DFT-PBE predicts that InAuSeTe (space group P3m1) (under 2 GPa) has a lattice parameter along the a axis of 4.416 Å, a lattice constant c of 7.168 Å, a density ρ of 7.110 g cm⁻³, an average nearest-neighbor distance ⟨dNN⟩ of 2.648 Å, a shortest Te nearest-neighbour distance of 2.878 Å and a distance from Te to its farthest first-shell neighbor of 2.962 Å.
PET-OMat-S (machine-learned potential) predicts that Al6P5As (space group Pmm2) has a wavenumber of the lowest-lying optical phonon at the Brillouin zone centre (negative if imaginary) of 81.80 cm^-1.
DFT (LDA) gives Al2NP (space group P-6m2) a calculated smallest valence-to-conduction band gap at the same k-point of 0.610 eV.
DFT-r2SCAN gives a nanosheet of indium monosulfide (same cell size and shape as InSe) a calculated smallest valence-to-conduction band gap at the same k-point of 1.610 eV.